First-principles data

one Cl atom on free-standing monolayer h-BN with a four-atom hole (one N and its three neighbours) whose 6 rim atoms each carry one H
functional: rev-vdW-DF2 on r²SCAN+rVV10 geometries
remark: r2SCAN+rVV10 missed the one such barrier measured; partly strain, at r2SCAN+rVV10's lattice constant
energy relative to the free atom (at the transition state for passing through): 0.13 eV
energy relative to ½ Cl2 (at the transition state for passing through): 1.55 eV
energy relative to an adatom on the pristine sheet (at the transition state for passing through): 0.87 eV

BiSbTe3 (P2/m, No. 10), platinum-on-bismuth substitution (Pt_Bi), ordered alloy
functional: HSE06
remark: an unsure finite-size correction; spin-orbit coupling matters here, and is left out; less sure for a partly filled d or f shell; this method missed its lab check
transition level above valence band (+1/-1): 0.37 eV
transition level below conduction band (+1/-1): 0.27 eV